crystal, space group, case, theory, remark, result
HfTaNbC3, No. 164, "zirconium dopant on a hafnium site, site fraction 1/6", DFT (LDA), -, DOS within ~0.4 eV of E_F 0.281 states/eV per atom
CrMoN2, No. 194, "tin dopant on a molybdenum site, site fraction 1/8", DFT (PBE), doubtful, DOS within ~0.4 eV of E_F 0.596 states/eV per atom
CuSn4, No. 68, -, DFT (r2SCAN), -, DOS within ~0.4 eV of E_F 0.399 states/eV per atom
FeCo2PtNi4, P-4m2, "neutral Pt-on-Fe antisite, 32-atom cell", DFT (PBEsol), -, DOS within ~0.4 eV of E_F 1.170 states/eV per atom; spin polarisation near the Fermi level -52.32 %; total spin magnetic moment of the cell 33.5 μB; maximum spin magnetic moment on a single atom 2.704 μB
ZrMoN2, No. 187, "neutral missing molybdenum atom, 32-atom supercell", DFT (r2SCAN), -, DOS within ~0.4 eV of E_F 0.407 states/eV per atom
ZrWAlC, No. 187, "neutral missing zirconium atom, 32-atom supercell", PW91, -, DOS within ~0.4 eV of E_F 0.538 states/eV per atom
NbSiC2, No. 156, "yttrium dopant on a niobium site (site 3 of 3), site fraction 1/9", rev-vdW-DF2, -, DOS within ~0.4 eV of E_F 0.347 states/eV per atom
CuZr, No. 221, -, DFT (r2SCAN), -, DOS within ~0.4 eV of E_F 1.100 states/eV per atom
CaIn2, Cmcm, under +1% of biaxial strain in the (10-10) plane, vdW-DF-C09, -, DOS within ~0.4 eV of E_F 0.180 states/eV per atom
Be2YTaSi2, P-3m1, "neutral Ta vacancy, 24-atom cell", vdW-DF, -, DOS within ~0.4 eV of E_F 0.314 states/eV per atom
TiTaO4, No. 119, -, DFT (PBE), doubtful, DOS within ~0.4 eV of E_F 0.508 states/eV per atom; spin polarisation near the Fermi level 75.37 %
In3GaAl2As2Sb4, No. 5, -, DFT (r2SCAN), -, DOS within ~0.4 eV of E_F 0.358 states/eV per atom
Cs2HgGeCl6, No. 38, -, DFT (r2SCAN), -, DOS within ~0.4 eV of E_F 0.036 states/eV per atom
TiNbAlC, No. 164, -, DFT (LDA), -, DOS within ~0.4 eV of E_F 0.338 states/eV per atom
tungsten (W), -, -, RPBE, -, DOS within ~0.4 eV of E_F 0.480 states/eV per atom
Li, Fm-3m, -, DFT (r2SCAN), -, DOS within ~0.4 eV of E_F 0.439 states/eV per atom